We ran r²SCAN, by a search for non-collinear orders on ThCr2Si2-type TlCo2Se2 and found that its net moment with spins free to turn is 0.00 μB per formula unit.
We ran r²SCAN, by a search for non-collinear orders on NiInGaS4 (nickel indium gallium sulfide) [P3m1] and found that its net moment with spins free to turn is 0.00 μB per formula unit.